CdMg₃O₆Zn₂ (Pm), neutral cadmium antisite on the magnesium site (CdMg) (site 1 of 3), calculated in a cell of 24 atoms by HSE06@PBE => calculated largest energy gap near the Fermi level 2.603 eV, calculated gap between the highest occupied and lowest unoccupied levels 2.603 eV
SnSiC2 (P3m1), Ga substituting for Si (site 4 of 4), 25% Ga by DFT-PBEsol => calculated largest energy gap near the Fermi level 0.710 eV, calculated gap between the highest occupied and lowest unoccupied levels 0.000 eV
CoF₄Mn (Cmm2), neutral manganese antisite on the cobalt site (MnCo), calculated in a cell of 24 atoms by DFT-PBE => calculated largest energy gap near the Fermi level 0.784 eV, calculated gap between the highest occupied and lowest unoccupied levels 0.381 eV
Al₃GaIn₂N₆ (P3m1) by DFT-PBE => calculated largest energy gap near the Fermi level 0.807 eV, calculated gap between the highest occupied and lowest unoccupied levels 0.807 eV
TiSnS4 (P-3m1), Cl substituting for S (next to 3 Ti), 1 in 16 by DFT (LDA) => calculated largest energy gap near the Fermi level 0.362 eV, calculated gap between the highest occupied and lowest unoccupied levels 0.000 eV
C, P substituting for C in a sheet, 1 in 32 by DFT-PBEsol => calculated largest energy gap near the Fermi level 0.414 eV, calculated gap between the highest occupied and lowest unoccupied levels 0.118 eV
HfZrO4 (Pc), neutral Zr-on-Hf antisite, 24-atom cell by HSE06@PBE => calculated largest energy gap near the Fermi level 5.658 eV, calculated gap between the highest occupied and lowest unoccupied levels 5.658 eV
KLiSe (P4/nmm) by B3LYP+D4 => calculated largest energy gap near the Fermi level 4.102 eV, calculated gap between the highest occupied and lowest unoccupied levels 4.102 eV